amorphous SiO2 with 4.1 OH per nm², reaction O-H* + Ta(NMe2)5 → O-Ta(NMe2)4* + HNMe2 (Ta(NMe2)5 = pentakis(dimethylamido)tantalum) at a full inhibitor layer of bis(dimethylamino)dimethylsilane (bound by SiMe2(NMe2)2 + H* → SiC4H12N* + C2H7N; 2.1 per nm²), less one molecule per cell,, 1.45 nm² cell, gas at 10 Pa by transition-state theory on r²SCAN+rVV10 (remark: not checked against measurements; one patch of a glass that a learned potential made; the reference layer relaxed to a lower form; the slab has a lower form; with estimated vibrations) -> log₁₀ of the net reaction rate per surface site (s⁻¹) at 150 °C, side reactions ignored 2.7, log₁₀ of the net reaction rate per surface site (s⁻¹) at 250 °C, side reactions ignored 1.9, log₁₀ of the net reaction rate per surface site (s⁻¹) at 350 °C, side reactions ignored 1.4
Ir (Fm3̄m, cubic), substitutional Y atom by r²SCAN + defect scattering theory (remark: spin-orbit coupling would change it) -> Δρ0/c in the dilute limit 3.73 μΩ cm per at.%
diamond cubic Si, interstitial F atom adjacent to an interstitial F atom, charge 0, C2h symmetry, atom: one of the defect's two F, with 2 Si as neighbours by r2SCAN (remark: further local modes may be missing) -> largest eigenvalue of the on-site force-constant matrix (all other atoms held fixed) 15.4 eV/Å², intermediate principal value of the onsite force-constant tensor Φii (all other atoms clamped) 9.84 eV/Å², minimum principal value of the onsite force-constant tensor Φii (all other atoms clamped) 1.52 eV/Å²
underdense amorphous InGaZnO₄ of density 4.75 g/cm³, Zn atom (bonded to 3 O and 1 H; to 4 O without the defect; 1.77 Å from the defect) at an O vacancy holding one H (charge -1; as H on metal; the missing O was bonded to 1 Ga and 3 Zn; nearest metals Ga at 1.7 Å, Zn at 1.8 Å, Zn at 2.1 Å, Ga at 3.7 Å and In at 3.7 Å) by HSE06 on r²SCAN geometries (remark: such values missed their lab check; a learned potential made the glass; it may ionize in a larger cell; metals trap two of the electrons, and in HSE06 such forms are almost never as stable as charge +1) -> QCC C_Q for Zn-67 -20.7 MHz
rutile TiO₂, Al substituting for Ti adjacent to an O monovacancy, charge +2, spin 1/2, about C1 symmetry, nucleus: O with 3 Ti at 1.89 to 2.01 Å, 2.8 Å from the atom with the most spin, mean of 2 alike by HSE06 -> isotropic ¹⁷O HFCC -4.17 MHz, ¹⁷O anisotropic HFCC A_aniso (A∥ = A_iso + 2A_aniso) -3.30 MHz, ¹⁷O CQ 1.79 MHz, asymmetry of the EFG tensor 0.81, atomic spin population (Voronoi partitioning) 0.017 electrons, atomic s spin population ρs (PAW sphere) 0.001 electrons
NiAl intermetallic (Pm3̄m, cubic), free-standing (100) slab, 0.72 nm thick,, 5 atomic layers, Al-terminated on both sides, ordered H adlayer of 6.1 atoms/nm² on the top surface, T = 300 K, transport along [010] by RPBE on rescaled r²SCAN geometries (remark: not checked against measurements) -> ballistic Landauer conductance per width 7.47 G₀/nm, ballistic conductance normalised to cross-sectional area 0.794 ×10¹⁵ S/m², bulk-normalized ballistic conductance per area 0.823, bulk-normalized conductivity (CRTA, same τ as bulk) 0.870
antiparallel PtS₂ homobilayer switching from AbC AcB to AbC BaC stacking by interlayer sliding, +2% equibiaxial strain, bottom-up stacking notation, uppercase anions by optB86b-vdW (remark: the same calculation in r2SCAN+rVV10 missed its lab check; sensitive to the choice of valence shells) -> shear domain wall thickness in the FK model 3.01 nm
InAs (F-43m) with Bi on 1.56% of the As sites (2.8×10²⁰ cm⁻³), periodic array of neutral dopants, at the undoped r2SCAN+rVV10 lattice, no spin-orbit coupling by r2SCAN (remark: not checked against measurements) -> impurity scattering potential for electrons (rms matrix element times cell volume) at q = 0.45 Å⁻¹ and 1.25 eV from the conduction band edge 50 eV Å³